DFT results

| crystal | space group | method | bulk modulus K [GPa] |
|---|---|---|---|
| Mg₂LuAg | No. 216 | PET-OMAD-S (machine-learned potential) | 54 |
| TiNbIn₂ | No. 123 | GGA-PBEsol | 126 |